crystal	symmetry	system	functional	remark	mean Fermi velocity [10⁵ m/s]
AgInSeTe	R3m	+2.4% equibiaxial strain in (0001), other strain components zero	DFT (PBEsol)	doubtful	3.285